DFT results

r2SCAN run on monoclinic Ca₂Mg₃Ga₂ (space group C2/m) finished: ⟨V_Bader⟩(Ca) = 16.3 Å3, ⟨V_Bader⟩(Mg) = 14.7 Å3, ⟨V_Bader⟩(Ga) = 47.3 Å3
r2SCAN run on hexagonal Na₂Ba₆Cr₂Ru₂O₁₇ (space group P6₃/mmc), 99Ru Mössbauer spectroscopy finished: δ(Ru) relative to metallic Ru = 0.09 mm/s, ruthenium nuclear quadrupole coupling e²Qq = -0.12 mm/s, principal EFG component Vzz at the Ru site = -1.55 ×10²¹ V/m², quadrupole asymmetry parameter for ruthenium = 0.12
r²SCAN+rVV10 run on monoclinic KCu₂ICl₂ (space group P2₁/m) finished: energy above the ground-state hull = 4 meV per atom, cohesive energy (E_coh) = 3.25 eV per atom, crystal density = 4.12 g cm⁻³, formation energy with SOC = -1.034 eV per atom
r2SCAN run on triclinic Sr₂Bi₄Ti₅O₁₈ (space group P1) finished: energy separation ΔE to the next valence band = 0.02 eV
r2SCAN run on Y2HfIr2In3 (space group Amm2) finished: calculated band gap including spin-orbit coupling = 0.00 eV
r2SCAN run on rhombohedral Li₃LaSe₃ (space group R3̄) finished: principal EFG component Vzz at the Li site = -0.029 ×10²¹ V/m², quadrupole asymmetry parameter for lithium = 0.17, size of the Li NMR quadrupolar coupling CQ = 0.028 MHz, highest Li NQR frequency = 0.014 MHz, principal EFG component Vzz at the La site = -2.76 ×10²¹ V/m², quadrupole asymmetry parameter for lanthanum = 0.00
r²SCAN shifted to the HSE06 gap run on monoclinic MgAs₄ (space group P2₁/c) finished: real part of the refractive index for E ∥ b at 589 nm = 3.77, 589 nm refractive index for polarization 32° off the c-axis = 3.71, index of refraction at 23° to the a-axis for a wavelength of 589 nm = 4.23
r²SCAN shifted to the HSE06 gap run on triclinic Cs₃Ag₂HP₄O₁₄ (space group P1̄) finished: refractive index n (λ → ∞) = 1.81, electronic dielectric constant = 3.26, index of refraction at 589 nm = 2.18, zero-frequency electronic birefringence Δn(0) = 0.544, birefringence at 589 nm = 1.366, direct optical absorption onset E_onset at 1 μm⁻¹ = 2.41 eV